We ran GGA-PBEsol on TiSn3S8 in R-3m, #166 and found that its ΔEf is -0.6 eV per atom.
When In3AlGa2P3As3 in P31m, #157 (+0.5% biaxial strain in the (0001) plane) is calculated with HSEsol, the calculated lowest direct band-gap energy E_dir is 0.579 eV.
When Al6P5As in P-4m2, #115 is calculated with SevenNet-0 (machine-learned potential), the ΔEf is -0.6 eV per atom.
When ZrSnS3Se in P3m1, #156 (-0.75% uniaxial strain along [1-100]) is calculated with PBE+D3(BJ), the V/N is 23 Å3/atom.
We ran r²SCAN on Na3LiZn2S4 in Imm2 (+2.4% uniaxial strain along [100], other dimensions held) (remark: doubtful) and found that its hole eff. mass (directional harmonic avg.) is 0.732 mₑ.
When CaLa2FeO6 in R-3, #148 is calculated with GGA-PBEsol, the ρ_calc is 6.181 g/cm^3, the ⟨dNN⟩ is 2.019 Å, the cell length a is 5.752 Å, the lattice parameter c is 13.21 Å and the average of the 6 shortest interatomic distances from the Ca site is 2.231 Å.
When CoFe in Cmmm, #65 (at 6 GPa) is calculated with GGA-PBE, the magnetic moment per atom is 2.1 μB/atom. Experiment gives CoFe (CuZn type, Pm-3m) at ambient pressure a saturation moment per atom of 2.35 μB (0 K, ordered state).
We ran PET-OMat-S+D3(BJ) (machine-learned potential) on GaSe in P-6m2 and found that its lowest zone-center optical phonon frequency (negative if imaginary) is 19.30 cm⁻¹.
We ran GGA-PBEsol on ordered In0.5Al0.5GaO3 in Cm, #8 and found that its V/N is 11 Å3/atom.
We ran HSE on PbCaTiSnO6 in F-43m, #216 (on the lattice of PbCaHfSnO6) and found that its calculated band gap Eg is 4.2 eV.
When bcc In (started as bcc) is calculated with LDA (VWN), the electronic density of states near the Fermi level (within about 0.2 eV) is 0.471 states/eV per atom and the Fermi-surface average of vF is 14.40 10⁵ m/s.
When Ba2MnHgS4 in P4/mmm, #123 is calculated with GGA-PBE, the electronic density of states near the Fermi level (within about 0.2 eV) is 0.239 states/eV per atom, the spin polarisation of the electronic states near the Fermi level is -71.17 %, the modulus of rigidity (Hill average) is 10.91 GPa, the VRH-averaged elastic modulus E is 28.21 GPa, the elastic modulus C11 is 57.63 GPa and the elastic modulus C12 is 3.80 GPa.
We ran PBE+D3(BJ) on InBiSe in P3m1, #156 (+1.6% biaxial strain in the (0001) plane, other dimensions held) and found that its electronic density of states near the Fermi level (within about 0.4 eV) is 0.534 states/eV per atom.
When Ga2AsBi in P-4m2, #115 (-1.5% biaxial strain in the (110) plane) is calculated with GGA-PBE, the calculated band gap Eg is 0.0 eV.
We ran CHGNet 0.3.0+D3(BJ) (machine-learned potential) on Hf2TiVO8 in Cm (-0.75% uniaxial strain along [001]) and found that its V/N is 13 Å3/atom.
When ordered Sn0.5Si0.5Se2 in Fmm2, #42 is calculated with HSE06@PBE, the calculated lowest direct band-gap energy E_dir is 1.811 eV.
We ran GGA-PBEsol on CoZnTe2 in P-4m2, #115 (+1.5% biaxial strain in the (001) plane) and found that its magnetic moment per atom is 0.0 μB/atom.
When B2NAs in Amm2 is calculated with HSE06@PBE, the calculated lowest direct band-gap energy E_dir is 1.488 eV.
We ran GGA-PBEsol on ordered CsPbCl1.5Br1.5 in P4mm, #99 and found that its hole eff. mass (directional harmonic avg.) is 0.325 mₑ.
We ran GGA-PBE on Co3O4 in Fd-3m (-3% biaxial strain in the (001) plane) and found that its magnetic moment per atom is 0.0 μB/atom.
When HfZr4Ti3Si8 in Pm (-0.75% biaxial strain in the (001) plane) is calculated with PET-MAD-S 1.6 (machine-learned potential), the energy relative to the unstrained structure is 1.745 meV per atom and the avg. in-plane stress (+ = tension) is -2.278 GPa.
When Ga2CS in R3m, #160 is calculated with GW (G0W0@PBE), the calculated lowest direct band-gap energy E_dir is 2.117 eV.
When Fe9Ga2Ge in I4/mmm, #139 is calculated with GGA-PBE, the electronic density of states near the Fermi level (within about 0.4 eV) is 0.924 states/eV per atom, the spin polarisation of the electronic states near the Fermi level is -32.92 % and the largest single-site spin moment (m_max) is 2.452 μ_B.
When AgCo2Ni in I4/mmm, #139 is calculated with SevenNet-l3i5 (machine-learned potential), the lowest zone-center optical phonon frequency (negative if imaginary) is 120.8 cm⁻¹.
We ran GGA-PBEsol on FeCoB2 in I-4m2, #119 (+2% uniaxial strain along [100]) and found that its electronic density of states near the Fermi level (within about 0.2 eV) is 0.577 states/eV per atom, its spin polarisation of the electronic states near the Fermi level is -45.08 %, its largest single-site spin moment (m_max) is 1.523 μ_B, its energy relative to the unstrained structure is 3.049 meV per atom and its σ (uniaxial, tension positive) is 6.275 GPa.
We ran PET-OMAD-S (machine-learned potential) on LiCo6P4 in P-6m2, #187 (-1% biaxial strain in the (11-20) plane) and found that its V/N is 11 Å3/atom.
We ran vdW-DF-C09 on SrPbF4 in P4/nmm, #129 and found that its V/N is 16 Å3/atom.
We ran DFT-LDA on In3Ga2AlN6 in Cm, #8 and found that its average electron effective mass is 0.08 mₑ.
When ordered Ge0.125Si0.875 in Pmm2, #25 (at 2 GPa) is calculated with DFT-LDA, the calculated band gap Eg is 0.4 eV.
We ran rev-vdW-DF2 on TiV2 in Fd-3m (-0.75% uniaxial strain along [111]) and found that its electronic density of states near the Fermi level (within about 0.2 eV) is 2.682 states/eV per atom.
When paraelectric LiNbO3 (+3% uniaxial strain along [1-100]) is calculated with optB88-vdW (remark: doubtful), the average electron effective mass is 0.58 mₑ.
We ran vdW-DF-cx on AuPdSn2 in P-3m1, #164 and found that its electronic density of states near the Fermi level (within about 0.2 eV) is 0.355 states/eV per atom and its Fermi-surface average of vF is 9.816 10⁵ m/s.